Within r²SCAN+rVV10, Pb$_3$Sn$_2$SeTe$_4$(100) (Imm2) (8.9 Å thin film) is found to have a computed band-gap energy of 0.69 eV.

Within DFT-HSE06, Se$_\text{Br}$ (next to 2 Lu) in a sheet of LuScS$_2$Br$_2$ (1 of 12 replaced) (remark: doubtful) is found to have an ionization potential (IP) of 7.30 eV.

V$_\text{In}^{0}$ in MnCo$_4$In (F-43m) (24-atom simulation cell) was studied in DFT-r2SCAN (remark: doubtful), where its net spin magnetisation per cell equals 43.78 μ_B.

V$_\text{As}^{0}$ in Hf$_6$GeAs$_2$ (P31m) (27-atom simulation cell) was studied in DFT-HSE06, where its mean density of states in a window of roughly ±0.4 eV centred on E$_F$ equals 0.397 states/eV per atom.

Within HSE06+D3, TaMoReSe6 (Cm) is found to have a V/N of 20.6 A^3/atom.

AlIn$_2$N$_2$Sb (Cm) was studied in DFT-r2SCAN, where its V/N equals 18.7 A^3/atom.

Au3CuSn3 (R-3) was studied in DFT-HSE06, where its V/N equals 22.1 A^3/atom.

Fe substituting for Co in CoNi3Al4 (P4/mmm) (1 in 8) was studied in DFT-r2SCAN, where its substitution energy E$_{sub}$ equals 0.72 eV.

Within DFT-r2SCAN, RbGdO$_2$(11-20) (R-3m) (3.5 Å thin film) is found to have a maximum atom-resolved spin moment of 6.859 μ_B.

S$_\text{O}$ (site 4 of 6) in TaNbO$_5$ (P2/m) (1 of 20 replaced) was studied in HSE12s, where its computed maximum bandgap in the neighbourhood of the Fermi energy equals 2.600 eV and its computed gap between the highest occupied and lowest unoccupied levels equals 2.600 eV.

Bi$_\text{Sn}$ in RbCrSnSe$_4$ (Pm) (1 of 4 replaced) was studied in LC-ωPBE, where its computed gap between the highest occupied and lowest unoccupied levels equals 5.543 eV, its net spin magnetisation per cell equals 11 μ_B and its maximum atom-resolved spin moment equals 3.110 μ_B.

O$_\text{F}$ in Rb$_2$NbF$_6$ (P-3m1) (doped with 5.56% oxygen) was studied in DFT-r2SCAN (remark: doubtful: the cells may differ in a second way, such as a distortion that only some of them made, so their differences needn't come from the stated change), where its cell parameter a equals 6.245 Å, its length of lattice vector c equals 4.525 Å and its per-atom volume change ΔV/V$_0$ equals 1.620 %.